Calculations on an O atom (bonded to 1 In and 2 Ga; to 1 In, 2 Ga and 1 Zn without the defect; 3.32 Å from the defect) at an O vacancy holding one H (charge -1; as H on metal; the missing O was bonded to 1 In, 1 Ga and 2 Zn; nearest metals Ga at 1.9 Å, In at 2.2 Å, Zn at 2.2 Å, Zn at 2.7 Å and Zn at 3.6 Å) in amorphous InGaZnO<sub>4</sub> cooled from the melt at 270 K/ps with HSE06 on r2SCAN geometries (remark: such values missed their lab check; a learned potential made the glass; it may ionize in a larger cell; metals trap two of the electrons, and in HSE06 such forms are almost never as stable as charge +1) yield a ¹⁷O quadrupolar coupling constant C_Q of 3.78 MHz.